When CrSb<sub>2</sub>S<sub>4</sub>Br (No. 12) is calculated with r²SCAN+rVV10, the m<sub>h</sub>* along the heaviest direction is 3.12 m_e, the splitting between the top two valence bands at the VBM is 0.35 eV, the smallest splitting between the lowest and next conduction bands near the conduction band minimum is 0.23 eV and the minimum VB1–VB2 splitting over states near the VBM is 0.20 eV.